compound  symmetry  theory  average linear TEC at T = 1000 K [×10⁻⁶ K⁻¹]  average linear TEC at T = 1300 K [×10⁻⁶ K⁻¹]
alpha-Ta2C  P-3m1  r²SCAN  5.3  5.4